First-principles data

r2SCAN+rVV10 shifted to the HSE06 gap run on PbBAsS4 (P21) finished: refractive index along c* at a wavelength of 589 nm = 2.67, index of refraction for a-polarized light (589 nm) = 2.90, nb(589 nm) = 3.25
r2SCAN+rVV10 shifted to the HSE06 gap run on NH4F·NH3 (Pca21) finished: index of refraction for a-polarized light (589 nm) = 1.41, nb(589 nm) = 1.43, real part of the refractive index for E ∥ c at 589 nm = 1.41
r2SCAN+rVV10 shifted to the HSE06 gap run on Ge3SCl4 (Cc) finished: real part of the refractive index for E ∥ c at 589 nm = 2.18, refractive index at 589 nm normal to the bc plane = 2.34, nb(589 nm) = 2.42
r2SCAN+rVV10 shifted to the HSE06 gap run on KTl2PaBr8 (P2/m) finished: RI at 589 nm (vibration direction 25° from a) = 1.99, nb(589 nm) = 2.04, refractive index at 589 nm at 23° to the c axis = 2.11
r2SCAN+rVV10 shifted to the HSE06 gap run on Rb3GdBr6 (C2) finished: refractive index along c* at a wavelength of 589 nm = 1.59, index of refraction for a-polarized light (589 nm) = 1.60, nb(589 nm) = 1.60
r2SCAN+U shifted to the HSE06 gap run on LiCrSnCl6 (P-31c) finished: n(E ⊥ c) at 589 nm = 2.21, real part of the refractive index for E ∥ c at 589 nm = 2.25
r2SCAN+rVV10 shifted to the HSE06 gap run on C12H12O3S (P-1) finished: RI at 589 nm (vibration direction 6° from a) = 1.60, refractive index at 589 nm at 49° to the c axis = 1.88, refractive index at 589 nm at 41° to the c axis = 1.97
r2SCAN shifted to the HSE06 gap run on CaBeO2 (P3121) finished: n(E ⊥ c) at 589 nm = 1.77, real part of the refractive index for E ∥ c at 589 nm = 1.78
r2SCAN shifted to the HSE06 gap run on KGaF4 (Pnma) finished: index of refraction for a-polarized light (589 nm) = 1.42, nb(589 nm) = 1.41, real part of the refractive index for E ∥ c at 589 nm = 1.41
r2SCAN+rVV10 shifted to the HSE06 gap run on Cu3TaTe3S (R3m) finished: n(E ⊥ c) at 589 nm = 3.44, real part of the refractive index for E ∥ c at 589 nm = 3.23
r2SCAN+rVV10 shifted to the HSE06 gap run on BaAg6Te4 (Cm) finished: nb(589 nm) = 3.67, refractive index (589 nm, nearly ⊥ ab plane) = 3.86, RI at 589 nm (vibration direction 7° from a) = 4.23
r2SCAN+rVV10 shifted to the HSE06 gap run on TlNpBr5 (C2/c) finished: refractive index at 589 nm at 20° to the c axis = 2.03, nb(589 nm) = 2.14, RI at 589 nm (vibration direction 44° from a) = 2.17